PdAu₅Zn₂ intermetallic (Pbam, orthorhombic) was studied in r2SCAN, where its mean Bader charge (Pd) equals -0.12 e, its mean Bader charge (Au) equals -0.25 e and its mean Bader charge (Zn) equals 0.68 e.